Calculated properties

At the optB88-vdW level, a neutral Hf vacancy (site 1 of 3) in Hf5ZrC6 (C2/m) (24-atom cell, from the pure elements) (remark: doubtful: it includes the strain energy of another functional's geometry) shows a defect formation energy of 9.36 eV.